Simulation summary

- ZrIrGa [No. 62]: r²SCAN unscreened plasma energy of the conduction electrons 4.06 eV, lowest unscreened intraband plasma energy over electric-field directions 3.25 eV, lowest bulk plasmon energy 16.77 eV, solar absorptance at zero transmittance 42 %, luminous transmittance of a 10 nm thick film 24 %, width of the photon-energy range with hyperbolic dispersion 0.00 eV
- PdAu3In2 [C2/m]: r²SCAN unscreened plasma energy of the conduction electrons 5.81 eV, lowest unscreened intraband plasma energy over electric-field directions 4.91 eV, lowest bulk plasmon energy 10.42 eV, plasmonic FOM (−Re ε/Im ε) at 633 nm 1.1, solar absorptance at zero transmittance 25 %, luminous transmittance of a 10 nm thick film 29 %
- YScAg4 [No. 65]: r²SCAN unscreened plasma energy of the conduction electrons 4.09 eV, lowest unscreened intraband plasma energy over electric-field directions 3.85 eV, lowest bulk plasmon energy 10.65 eV, solar absorptance at zero transmittance 48 %, luminous transmittance of a 10 nm thick film 28 %, width of the photon-energy range with hyperbolic dispersion 0.00 eV
- SrNbO3 [No. 62]: r²SCAN unscreened plasma energy of the conduction electrons 4.65 eV, lowest bulk plasmon energy 2.22 eV, width of the transparent window on the high-energy side of the plasmon 2.72 eV, plasmonic FOM (−Re ε/Im ε) at 633 nm 3.6, solar absorptance at zero transmittance 36 %, luminous transmittance of a 10 nm thick film 97 %
- Sr3Pd2Sn3 [C2/m]: r²SCAN unscreened plasma energy of the conduction electrons 3.49 eV, lowest unscreened intraband plasma energy over electric-field directions 2.44 eV, lowest bulk plasmon energy 11.26 eV, plasmonic FOM (−Re ε/Im ε) at 633 nm 0.42, solar absorptance at zero transmittance 42 %, luminous transmittance of a 10 nm thick film 39 %
- Sr3NiGa10 [No. 47]: r²SCAN unscreened plasma energy of the conduction electrons 3.95 eV, lowest unscreened intraband plasma energy over electric-field directions 2.55 eV, lowest bulk plasmon energy 12.97 eV, solar absorptance at zero transmittance 43 %, luminous transmittance of a 10 nm thick film 24 %, width of the photon-energy range with hyperbolic dispersion 0.00 eV
- Nb2Rh3Pt3 [Pmmm]: r²SCAN unscreened plasma energy of the conduction electrons 3.77 eV, lowest unscreened intraband plasma energy over electric-field directions 3.55 eV, solar absorptance at zero transmittance 38 %, luminous transmittance of a 10 nm thick film 9 %, width of the photon-energy range with hyperbolic dispersion 0.00 eV, average interband contribution to Im(ε) in the 800–2500 nm range 41
- CoIr4Ga3 [I4/mmm]: r²SCAN unscreened plasma energy of the conduction electrons 4.70 eV, lowest unscreened intraband plasma energy over electric-field directions 4.21 eV, lowest bulk plasmon energy 20.29 eV, solar absorptance at zero transmittance 48 %, luminous transmittance of a 10 nm thick film 22 %, width of the photon-energy range with hyperbolic dispersion 0.00 eV
- Pr2Co2Al [No. 71]: r²SCAN unscreened plasma energy of the conduction electrons 3.35 eV, lowest unscreened intraband plasma energy over electric-field directions 2.66 eV, lowest bulk plasmon energy 13.04 eV, plasmonic FOM (−Re ε/Im ε) at 633 nm 0.18, solar absorptance at zero transmittance 41 %, luminous transmittance of a 10 nm thick film 23 %
- K4NaMg3F12 [No. 229]: r²SCAN unscreened plasma energy of the conduction electrons 0.96 eV, lowest bulk plasmon energy 0.77 eV, width of the transparent window on the high-energy side of the plasmon 10.68 eV, solar absorptance at zero transmittance 94 %, luminous transmittance of a 10 nm thick film 99 %, average interband contribution to Im(ε) in the 800–2500 nm range 0.28
- Ni2GaAl [Fm-3m]: r²SCAN unscreened plasma energy of the conduction electrons 7.34 eV, lowest bulk plasmon energy 18.23 eV, solar absorptance at zero transmittance 38 %, luminous transmittance of a 10 nm thick film 46 %, average interband contribution to Im(ε) in the 800–2500 nm range 2.3
- ScNi5 [No. 191]: r²SCAN unscreened plasma energy of the conduction electrons 4.55 eV, lowest unscreened intraband plasma energy over electric-field directions 4.30 eV, lowest bulk plasmon energy 8.59 eV, plasmonic FOM (−Re ε/Im ε) at 633 nm 0.26, solar absorptance at zero transmittance 34 %, luminous transmittance of a 10 nm thick film 21 %
- MgAu2In [Pm]: r²SCAN unscreened plasma energy of the conduction electrons 7.48 eV, lowest unscreened intraband plasma energy over electric-field directions 6.84 eV, lowest bulk plasmon energy 10.76 eV, plasmonic FOM (−Re ε/Im ε) at 633 nm 0.79, solar absorptance at zero transmittance 22 %, luminous transmittance of a 10 nm thick film 21 %
- TiV5Pd2 [No. 115]: r²SCAN unscreened plasma energy of the conduction electrons 2.45 eV, lowest unscreened intraband plasma energy over electric-field directions 2.15 eV, lowest bulk plasmon energy 10.51 eV, plasmonic FOM (−Re ε/Im ε) at 633 nm 0.31, solar absorptance at zero transmittance 34 %, luminous transmittance of a 10 nm thick film 15 %
- V5Si3N [No. 193]: r²SCAN unscreened plasma energy of the conduction electrons 2.88 eV, lowest unscreened intraband plasma energy over electric-field directions 2.74 eV, lowest bulk plasmon energy 18.55 eV, solar absorptance at zero transmittance 43 %, luminous transmittance of a 10 nm thick film 26 %, width of the photon-energy range with hyperbolic dispersion 0.00 eV
- MgZn3Al [No. 11]: r²SCAN unscreened plasma energy of the conduction electrons 6.47 eV, lowest unscreened intraband plasma energy over electric-field directions 6.03 eV, lowest bulk plasmon energy 12.98 eV, plasmonic FOM (−Re ε/Im ε) at 633 nm 0.64, solar absorptance at zero transmittance 22 %, luminous transmittance of a 10 nm thick film 8 %
- BaCu9Si4 [No. 140]: r²SCAN unscreened plasma energy of the conduction electrons 3.15 eV, lowest unscreened intraband plasma energy over electric-field directions 2.35 eV, lowest bulk plasmon energy 15.87 eV, solar absorptance at zero transmittance 42 %, luminous transmittance of a 10 nm thick film 18 %, width of the photon-energy range with hyperbolic dispersion 0.00 eV
- NdRhIn5 [No. 123]: r²SCAN unscreened plasma energy of the conduction electrons 4.88 eV, lowest unscreened intraband plasma energy over electric-field directions 4.14 eV, lowest bulk plasmon energy 12.28 eV, solar absorptance at zero transmittance 40 %, luminous transmittance of a 10 nm thick film 17 %, width of the photon-energy range with hyperbolic dispersion 0.00 eV
- LaRh4B4 [No. 86]: r²SCAN unscreened plasma energy of the conduction electrons 2.32 eV, lowest unscreened intraband plasma energy over electric-field directions 1.74 eV, lowest bulk plasmon energy 16.01 eV, solar absorptance at zero transmittance 48 %, luminous transmittance of a 10 nm thick film 23 %, width of the photon-energy range with hyperbolic dispersion 0.00 eV
- Zr5Ga2Sb [No. 140]: r²SCAN unscreened plasma energy of the conduction electrons 2.56 eV, lowest unscreened intraband plasma energy over electric-field directions 2.20 eV, lowest bulk plasmon energy 16.59 eV, solar absorptance at zero transmittance 48 %, luminous transmittance of a 10 nm thick film 32 %, width of the photon-energy range with hyperbolic dispersion 0.00 eV
- Pd2Au2Zn5 [P-1]: r²SCAN unscreened plasma energy of the conduction electrons 6.65 eV, lowest unscreened intraband plasma energy over electric-field directions 6.40 eV, plasmonic FOM (−Re ε/Im ε) at 633 nm 1.2, solar absorptance at zero transmittance 27 %, luminous transmittance of a 10 nm thick film 36 %, width of the photon-energy range with hyperbolic dispersion 0.00 eV
- Sc2RuPt [Fm-3m]: r²SCAN unscreened plasma energy of the conduction electrons 4.04 eV, lowest bulk plasmon energy 12.64 eV, plasmonic FOM (−Re ε/Im ε) at 633 nm 0.56, solar absorptance at zero transmittance 39 %, luminous transmittance of a 10 nm thick film 43 %, average interband contribution to Im(ε) in the 800–2500 nm range 56
- MgRuBi [No. 129]: r²SCAN unscreened plasma energy of the conduction electrons 3.44 eV, lowest unscreened intraband plasma energy over electric-field directions 2.56 eV, lowest bulk plasmon energy 0.77 eV, width of the transparent window on the high-energy side of the plasmon 0.00 eV, solar absorptance at zero transmittance 58 %, luminous transmittance of a 10 nm thick film 37 %
- BaSrPd2As2 [P-3m1]: r²SCAN+rVV10 unscreened plasma energy of the conduction electrons 4.46 eV, lowest unscreened intraband plasma energy over electric-field directions 1.02 eV, lowest bulk plasmon energy 3.20 eV, width of the transparent window on the high-energy side of the plasmon 0.00 eV, solar absorptance at zero transmittance 50 %, luminous transmittance of a 10 nm thick film 54 %
- Zr2CoAu [No. 123]: r²SCAN unscreened plasma energy of the conduction electrons 3.73 eV, lowest unscreened intraband plasma energy over electric-field directions 2.42 eV, lowest bulk plasmon energy 13.38 eV, plasmonic FOM (−Re ε/Im ε) at 633 nm 0.07, solar absorptance at zero transmittance 42 %, luminous transmittance of a 10 nm thick film 32 %
- La2Au3Ga2 [No. 63]: r²SCAN unscreened plasma energy of the conduction electrons 3.25 eV, lowest unscreened intraband plasma energy over electric-field directions 2.84 eV, lowest bulk plasmon energy 12.79 eV, plasmonic FOM (−Re ε/Im ε) at 633 nm 0.17, solar absorptance at zero transmittance 41 %, luminous transmittance of a 10 nm thick film 26 %
- Fe5Rh4Ir [No. 123]: r²SCAN unscreened plasma energy of the conduction electrons 5.38 eV, lowest unscreened intraband plasma energy over electric-field directions 5.06 eV, lowest bulk plasmon energy 19.20 eV, solar absorptance at zero transmittance 42 %, luminous transmittance of a 10 nm thick film 17 %, width of the photon-energy range with hyperbolic dispersion 0.00 eV
- Y2NiGe4 [No. 38]: r²SCAN unscreened plasma energy of the conduction electrons 4.26 eV, lowest unscreened intraband plasma energy over electric-field directions 2.95 eV, lowest bulk plasmon energy 15.93 eV, solar absorptance at zero transmittance 46 %, luminous transmittance of a 10 nm thick film 23 %, width of the photon-energy range with hyperbolic dispersion 0.00 eV
- Sc4Ni2PdAg [No. 166]: r²SCAN unscreened plasma energy of the conduction electrons 5.24 eV, lowest unscreened intraband plasma energy over electric-field directions 5.08 eV, lowest bulk plasmon energy 12.31 eV, plasmonic FOM (−Re ε/Im ε) at 633 nm 0.10, solar absorptance at zero transmittance 40 %, luminous transmittance of a 10 nm thick film 43 %
- Sc2CoCu [No. 225]: r²SCAN unscreened plasma energy of the conduction electrons 3.35 eV, lowest bulk plasmon energy 13.41 eV, plasmonic FOM (−Re ε/Im ε) at 633 nm 0.06, solar absorptance at zero transmittance 44 %, luminous transmittance of a 10 nm thick film 29 %, average interband contribution to Im(ε) in the 800–2500 nm range 32
- LaYPdAu [No. 216]: r²SCAN unscreened plasma energy of the conduction electrons 5.12 eV, lowest bulk plasmon energy 10.42 eV, solar absorptance at zero transmittance 42 %, luminous transmittance of a 10 nm thick film 40 %, average interband contribution to Im(ε) in the 800–2500 nm range 18
- Ca4LaAg5 [No. 123]: r²SCAN unscreened plasma energy of the conduction electrons 4.57 eV, lowest unscreened intraband plasma energy over electric-field directions 3.91 eV, lowest bulk plasmon energy 10.22 eV, plasmonic FOM (−Re ε/Im ε) at 633 nm 0.68, solar absorptance at zero transmittance 31 %, luminous transmittance of a 10 nm thick film 45 %